Computed values

V2MoIr9 [P4/mmm] / r2SCAN / ΔH_f -0.45 eV per atom
trigonal Al5CoNi4 [P3m1] / MACE-MPA-0 (machine-learned potential) / ΔH_f -0.21 eV per atom
trigonal Ge4PbSn7 [P3m1] / HSE06 (remark: doubtful: it includes the strain energy of another functional's geometry) / ΔH_f 0.08 eV per atom
triclinic Cl3CuFeI [P1] / LDA (remark: not the ground state; doubtful: it includes the strain energy of another functional's geometry) / ΔH_f -0.68 eV per atom
Hf2MoSiC4 [P3m1], P3m1 order with 10% unlike pairs / PET-MAD-S 1.6 (machine-learned potential) / ΔH_f -0.06 eV per atom
tetragonal BaCu2P2 [I4/mmm] / SOGGA / ΔH_f -0.58 eV per atom
LaRuRhPt3 [Imma] / r2SCAN / ΔH_f -0.57 eV per atom
tetragonal AlAuZr2 [I4/mmm] / LDA / ΔH_f -0.56 eV per atom
orthorhombic HfK2Se4Sn [Imma] / BEEF-vdW (remark: doubtful: it includes the strain energy of another functional's geometry) / ΔH_f -1.10 eV per atom
Ta4Al [Fmmm] / PBEsol / ΔH_f -0.06 eV per atom [lab value: Ta4Al (phase not stated): formation enthalpy = -43.5 kJ/mol (298 K, Knudsen effusion mass spectrometry)]
monoclinic Sc2Se2SnTe2 [C2], C2 configuration / LDA (remark: doubtful: it includes the strain energy of another functional's geometry) / ΔH_f -1.04 eV per atom
orthorhombic Ag4CaP2 [Cmmm] / r2SCAN / ΔH_f -0.35 eV per atom
tetragonal AlBNa2Se4 [I-4] / vdW-DF2 / ΔH_f -0.93 eV per atom
rhombohedral Cu3Mg2Pd [R-3m] / PET-OMat-S (machine-learned potential) / ΔH_f -0.28 eV per atom
orthorhombic Cu2P4SiSn [Aem2] / r2SCAN / ΔH_f -0.09 eV per atom
tetragonal BiCdSc [P4/nmm] / SCAN (remark: doubtful: it includes the strain energy of another functional's geometry) / ΔH_f -0.45 eV per atom